Simulation summary

We ran LAK on r2SCAN geometries on InP (space group F-43m) doped with 6.1×10²⁰ cm⁻³ Ca occupying 3.12% of the In sublattice (periodic array of neutral dopants, at the undoped r2SCAN+rVV10 lattice, no spin-orbit coupling) (remark: not checked against measurements) and found that its dopant scattering potential for holes (rms matrix element times cell volume, between states 0.53 Å⁻¹ apart and 0.23 eV from the band edge) is 49 eV Å³.

When Zn-doped InAlP2 (P-4m2, 1.4×10²¹ cm⁻³, 12.5% of Al sites substituted) (ordered alloy, periodic array of neutral dopants, at the undoped r2SCAN lattice, no spin-orbit coupling) is calculated with r2SCAN meta-GGA (remark: not checked against measurements), the dopant scattering potential for holes (rms matrix element times cell volume, between states 0.78 Å⁻¹ apart and 0.21 eV from the band edge) is 55 eV Å³.

When AlSb (F-43m) with Mg on 6.25% of the Al sites (1.1×10²¹ cm⁻³) (periodic array of neutral dopants, at the undoped r2SCAN+rVV10 lattice, no spin-orbit coupling) is calculated with HSE06 on r2SCAN geometries (remark: not checked against measurements), the dopant scattering potential for holes (rms matrix element times cell volume, between states 0.72 Å⁻¹ apart and 0.22 eV from the band edge) is 81 eV Å³.

We ran r2SCAN on r2SCAN+rVV10 geometries on 2H-MoS2 (P63/mmc) substitutionally doped with vanadium to 5.8×10²⁰ cm⁻³ (3.12% of the molybdenum sites) (bulk layered crystal, periodic array of neutral dopants, at the undoped r2SCAN+rVV10 lattice, no spin-orbit coupling) (remark: not checked against measurements) and found that its dopant scattering potential for holes (rms matrix element times cell volume, between states 0.57 Å⁻¹ apart and 0.48 eV from the band edge) is 87 eV Å³.

When γ-InSe:Cd (R3m) with 6.25% of In replaced by Cd (1.1 × 10^21 cm^-3) (bulk layered crystal, periodic array of neutral dopants, site beside 3 Se and 1 In (in its layer's lower half, along z), at the undoped r2SCAN+rVV10 lattice, site symmetry 3m, no spin-orbit coupling) is calculated with TASK on r2SCAN+rVV10 geometries (remark: not checked against measurements; another form is close in energy, and other methods may prefer it), the dopant scattering potential for holes (rms matrix element times cell volume, between states 0.37 Å⁻¹ apart and 0.61 eV from the band edge) is 200 eV Å³.

We ran TASK on r2SCAN geometries on InSb (space group F-43m) doped with 4.5×10²⁰ cm⁻³ Cd occupying 3.12% of the In sublattice (periodic array of neutral dopants, at the undoped r2SCAN+rVV10 lattice, no spin-orbit coupling) (remark: not checked against measurements) and found that its dopant scattering potential for holes (rms matrix element times cell volume, between states 0.48 Å⁻¹ apart and 0.25 eV from the band edge) is 55 eV Å³.

We ran HSE06 on r2SCAN geometries on Cd-doped GaAlAs2 (P-4m2, 1.4×10²¹ cm⁻³, 12.5% of Ga sites substituted) (ordered alloy, periodic array of neutral dopants, at the undoped r2SCAN lattice, no spin-orbit coupling) (remark: not checked against measurements) and found that its dopant scattering potential for holes (rms matrix element times cell volume, between states 0.78 Å⁻¹ apart and 0.23 eV from the band edge) is 94 eV Å³.

When Cd-doped InAlP2 (P-4m2, 1.4×10²¹ cm⁻³, 12.5% of Al sites substituted) (ordered alloy, periodic array of neutral dopants, at the undoped r2SCAN lattice, no spin-orbit coupling) is calculated with HSE06 on r2SCAN geometries (remark: not checked against measurements), the dopant scattering potential for holes (rms matrix element times cell volume, between states 0.78 Å⁻¹ apart and 0.21 eV from the band edge) is 66 eV Å³.

We ran LAK on r2SCAN geometries on GaSb (F-43m) with a substitutional carbon concentration of 1.1×10²¹ cm⁻³ (6.25% of the antimony sublattice) (periodic array of neutral dopants, at the undoped r2SCAN+rVV10 lattice, no spin-orbit coupling) (remark: not checked against measurements) and found that its dopant scattering potential for holes (rms matrix element times cell volume, between states 0.73 Å⁻¹ apart and 0.32 eV from the band edge) is 120 eV Å³.

When AlSb (space group F-43m) doped with 2.7×10²⁰ cm⁻³ Cd occupying 1.56% of the Al sublattice (periodic array of neutral dopants, at the undoped r2SCAN+rVV10 lattice, no spin-orbit coupling) is calculated with r2SCAN meta-GGA (remark: not checked against measurements), the dopant scattering potential for holes (rms matrix element times cell volume, between states 0.44 Å⁻¹ apart and 0.16 eV from the band edge) is 68 eV Å³.

When InAlP2 (P-4m2) with Mg on 6.25% of the Al sites (6.8×10²⁰ cm⁻³) (ordered alloy, periodic array of neutral dopants, at the undoped r2SCAN lattice, no spin-orbit coupling) is calculated with HSE06 on r2SCAN geometries (remark: not checked against measurements), the dopant scattering potential for holes (rms matrix element times cell volume, between states 0.55 Å⁻¹ apart and 0.19 eV from the band edge) is 39 eV Å³.

When InAlP2 (P-4m2) with C replacing 3.12% of the P atoms, i.e. 6.8×10²⁰ C atoms per cm³ (ordered alloy, periodic array of neutral dopants, at the undoped r2SCAN lattice, no spin-orbit coupling) is calculated with TASK on r2SCAN geometries (remark: not checked against measurements), the dopant scattering potential for holes (rms matrix element times cell volume, between states 0.55 Å⁻¹ apart and 0.19 eV from the band edge) is 30 eV Å³.

We ran HSE06 on r2SCAN geometries on BP (space group F-43m) doped with 6.7×10²⁰ cm⁻³ C occupying 1.56% of the P sublattice (periodic array of neutral dopants, at the undoped r2SCAN lattice, no spin-orbit coupling) (remark: not checked against measurements) and found that its dopant scattering potential for holes (rms matrix element times cell volume, between states 0.60 Å⁻¹ apart and 0.33 eV from the band edge) is 16 eV Å³.

We ran HSE06 on r2SCAN geometries on GaSb (F-43m) with a substitutional beryllium concentration of 1.1×10²¹ cm⁻³ (6.25% of the gallium sublattice) (periodic array of neutral dopants, at the undoped r2SCAN+rVV10 lattice, no spin-orbit coupling) (remark: not checked against measurements) and found that its dopant scattering potential for holes (rms matrix element times cell volume, between states 0.73 Å⁻¹ apart and 0.32 eV from the band edge) is 15 eV Å³.

When GaP (space group F-43m) doped with 3.9×10²⁰ cm⁻³ C occupying 1.56% of the P sublattice (periodic array of neutral dopants, at the undoped r2SCAN lattice, no spin-orbit coupling) is calculated with TASK on r2SCAN geometries (remark: not checked against measurements), the dopant scattering potential for holes (rms matrix element times cell volume, between states 0.50 Å⁻¹ apart and 0.20 eV from the band edge) is 15 eV Å³.